TASK gives PbAu2SiS4 (space group I222) a mean electron mass of 0.77 m_e. r2SCAN+D3(BJ) predicts that Mo3NbSe7Te (space group No. 156) has a density of states within about 0.4 eV of the Fermi level of 0.249 states/eV per atom. DFT-PBEsol gives Mn4P3 (space group No. 12) (at 9 GPa) (remark: doubtful: the cells may be in different spin or electronic states, so their differences needn't come from the stated change) a density of states within about 0.4 eV of the Fermi level of 0.854 states/eV per atom, a spin polarisation near the Fermi level of 9.99 % and a largest spin moment on one atom of 1.699 μB. DFT (r2SCAN) gives Cr8Ir (space group No. 139) (-3% uniaxial strain along [001]) a mean transverse strain of 0.769 %. rev-vdW-DF2 gives Br6Li2Te (space group No. 148) (remark: without LO-TO splitting) a top optical phonon of 264 cm-1. hybrid DFT (HSE06) predicts that AgMnTiS4 (space group Imma) (+1.5% biaxial strain in the (001) plane) has a net moment of 0.00 μB/atom. MACE-MPA-0 (machine-learned potential) gives Pd2Zn3 (space group No. 164) a lowest optical phonon at the zone centre (negative if imaginary) of 85.53 cm⁻¹. DFT-PBEsol predicts that Ge2Hf3Ni3Si (space group No. 189) has a density of states within about 0.2 eV of the Fermi level of 0.502 states/eV per atom.